DFT results

r2SCAN+rVV10 predicts that barium hexaselenodiphosphate(IV) (No. 14) (temperature: 600 K) has a κ<sub>L</sub> along a of 0.53 W/(m K), a phonon thermal conductivity along b of 0.48 W/(m K) and a c-axis phonon thermal conductivity k<sub>ph</sub> of 0.72 W/(m K).

HSE06 + spin-orbit coupling predicts that hole carriers in Zn<sub>2</sub>LaPN<sub>4</sub> (No. 121) has a S at carrier concentration 1e+18 cm⁻³ and T = 900 K of 778 uV/K, a S at carrier concentration 1e+19 cm⁻³ and T = 900 K of 580 uV/K, a S at carrier concentration 1e+20 cm⁻³ and T = 900 K of 385 uV/K and a S at carrier concentration 1e+21 cm⁻³ and T = 900 K of 205 uV/K.

r2SCAN+rVV10 and r2SCAN gives GaAuSe<sub>2</sub> (No. 84) a centre wavenumber of the strongest Raman band of 200 cm-1, a percentage share of the strongest Raman line in the spectrum's area of 51, a Raman scattering efficiency of the most intense mode of 2400 ×10⁻⁹ per cm per sr, a total Raman efficiency S<sub>tot</sub> of 4700 ×10⁻⁹ per cm per sr and an average electronic permittivity ε<sub>el</sub> of 5.54.

r2SCAN+U gives orthorhombic vanadium(III) orthophosphate (No. 63) a square root of the per-axis mean-square displacement (MSD) of V at 0 K of 0.038 Å, a square root of the per-axis mean-square displacement (MSD) of P at 0 K of 0.038 Å and a square root of the per-axis mean-square displacement (MSD) of O at 0 K of 0.053 Å.

DFT (r2SCAN) gives open-framework elemental silicon (Si24) (No. 63) a phonon contribution to the Helmholtz free energy (T = 50 K) of 62 meV atom⁻¹, a phonon contribution to the Helmholtz free energy (T = 100 K) of 61 meV atom⁻¹, a phonon contribution to the Helmholtz free energy (T = 200 K) of 52 meV atom⁻¹, a phonon contribution to the Helmholtz free energy (T = 298 K) of 37 meV atom⁻¹, a phonon contribution to the Helmholtz free energy (T = 600 K) of -49 meV atom⁻¹ and a phonon contribution to the Helmholtz free energy (T = 1000 K) of -219 meV atom⁻¹.

HSE06 + spin-orbit coupling gives electron carriers in actinium oxybromide (No. 129) a S at carrier concentration 1e+18 cm⁻³ and T = 300 K of -404 uV/K, a S at carrier concentration 1e+19 cm⁻³ and T = 300 K of -213 uV/K and a S at carrier concentration 1e+20 cm⁻³ and T = 300 K of -67 uV/K.

DFT (r2SCAN) predicts that Pd<sub>3</sub>La<sub>3</sub>Ge (No. 44) has a superconducting gap parameter Δ of 0.072 meV, a London length λ<sub>L</sub> of 87 nm, a ξ of 750 nm, an electronic specific heat coefficient γ including electron-phonon enhancement of 12 mJ/(K² mol of formula units), a density of states at the Fermi level for both spins of 0.50 per eV per atom and a plasma energy ħω_p of 2.8 eV.

r2SCAN+U predicts that MnLiF<sub>4</sub> (No. 14) has a volume per atom of 10.9 Å^3/atom.

DFT (r2SCAN) gives Pd<sub>3</sub>Sr<sub>2</sub>O<sub>8</sub> (No. 12) (temperature: 300 K) a κ<sub>L</sub> along a in a single 100 nm grain of 5.1 W/(m K), a b-axis κ<sub>ph</sub> within one 100 nm crystallite of 7.8 W/(m K) and an intragrain lattice thermal conductivity along c for a grain size of 100 nm of 7.9 W/(m K).

HSE06 + spin-orbit coupling gives Bi<sub>2</sub>Pd<sub>4</sub>Zr<sub>3</sub>Sb<sub>2</sub> (No. 121) a relaxation-time-normalized electrical conductivity of the undoped crystal parallel to the a axis at 600 K of 0.0028 ×10¹⁸ per Ω m s, a relaxation-time-normalized electrical conductivity of the undoped crystal parallel to the a axis at 900 K of 0.079 ×10¹⁸ per Ω m s, an intrinsic electrical conductivity in the c direction divided by the relaxation time at 600 K of 0.0038 ×10¹⁸ per Ω m s and an intrinsic electrical conductivity in the c direction divided by the relaxation time at 900 K of 0.10 ×10¹⁸ per Ω m s.

r2SCAN+U predicts that MoMn<sub>2</sub>CaBa<sub>4</sub>O<sub>12</sub> (No. 160) has an rms displacement of Ba along c at 298 K of 0.105 Å, a √⟨u_⊥c²⟩ of Ba at 298 K of 0.091 Å, an rms displacement of Ca along c at 298 K of 0.071 Å, a √⟨u_⊥c²⟩ of Ca at 298 K of 0.072 Å, an rms displacement of Mn along c at 298 K of 0.066 Å and a √⟨u_⊥c²⟩ of Mn at 298 K of 0.070 Å.

r2SCAN+rVV10 and r2SCAN gives AlScBa<sub>2</sub>Te<sub>5</sub> (No. 36) a band center of the strongest IR absorption of 155 cm-1, an intensity of the strongest IR band of 662 km/mol, an IR intensity summed over all modes of 2392 km/mol and a highest polar LO phonon frequency of 358 cm-1.

r2SCAN + spin-orbit coupling predicts that electrons in CaBi2O4 (Imma) has a S at carrier concentration 1e+18 cm⁻³ and T = 600 K of -658 uV/K, a S at carrier concentration 1e+19 cm⁻³ and T = 600 K of -460 uV/K, a S at carrier concentration 1e+20 cm⁻³ and T = 600 K of -268 uV/K and a S at carrier concentration 1e+21 cm⁻³ and T = 600 K of -102 uV/K.

PBEsol + spin-orbit coupling predicts that AuPdSr<sub>2</sub>As<sub>2</sub> (No. 187) has an energy below which phonons contribute half of the electrical resistivity at 77 K of 10 meV.

r2SCAN + spin-orbit coupling predicts that hole carriers in maleevite (BaSi<sub>2</sub>B<sub>2</sub>O<sub>8</sub>) (remark: The holes are so heavy that they may hop rather than move in bands, which the calculation assumes) has a S at carrier concentration 1e+18 cm⁻³ and T = 900 K of 821 uV/K, a S at carrier concentration 1e+19 cm⁻³ and T = 900 K of 622 uV/K, a S at carrier concentration 1e+20 cm⁻³ and T = 900 K of 424 uV/K and a S at carrier concentration 1e+21 cm⁻³ and T = 900 K of 223 uV/K.

DFT (r2SCAN) predicts that Zr<sub>5</sub>Ge<sub>3</sub> (No. 193) has a ħω_max of 37 meV.